Simulation summary

[hybrid DFT (HSE06)] interstitial C near the interface of SiO2 on 4H-SiC(1-100), 0.2 Å into the 4H-SiC from interface 1, bonded to 1 C + 1 O at charge +2, bonded to 1 C + 1 O + 1 Si at charge -4 (remark: one site in one model; its depth differs with its charge): net spin polarization N↑ − N↓ in charge state -2 = 0.00 Bohr magnetons, C–O bond length, the shortest bond of the C atom, in charge state -2 = 1.137 Å, IAO charge of the C atom, charge state -2 = 0.12 e
[transition-state theory on rev-vdW-DF2//r²SCAN+rVV10] a-SiO₂ with a surface OH coverage of 4.1 per nm², bis(tert-butylimido)bis(dimethylamido)molybdenum adsorbed on a full inhibitor layer of butylphosphonic acid (bound by BuPO3H2 + OH* → PC4H10O3* + H2O; 3.4 per nm²), less one molecule per cell,, 1.45 nm² supercell, gas pressure 10 Pa (remark: not checked against measurements; one patch of a glass that a learned potential made; the slab has a lower form; with estimated vibrations): lg θeq for molecular adsorption at 250 °C, with no reactions considered = -7.4
[r²SCAN+rVV10] hydroxylated monoclinic HfO2(-111), with 2.3 terminal OH and 2.3 bridging OH per nm², Hf atom (in H2HfO2; bonded to 2 O, and to 2 O of the surface) of the adsorbed product of the step O-H* + O-Hf(OH)3* → (O)2Hf(OH)2* + H2O (earlier: HfCl4 binds at O-H and loses Cl as HCl, then H2O replaces the grafted group's Cl with OH, releasing HCl (three times)), coverage 0.76 per nm² (remark: the product may have lower forms): Hf-O bond length (min) = 1.93 Å, maximum Hf–O bond length = 2.04 Å, min. Hf-O bond length (to surface) = 1.89 Å, longest Hf–O bond length to the surface = 1.93 Å, height above the topmost non-hydrogen atom of the adsorbate-free surface = 0.8 Å
[HSE06 on r²SCAN+rVV10 geometries] zinc blende Al0.75Sc0.25N with In on 4.17% of the cation sites, stress-free, one quasi-random Al34Sc12In2N48 cell (remark: not checked against measurements): energy above the wurtzite phase = 101.1 meV per formula unit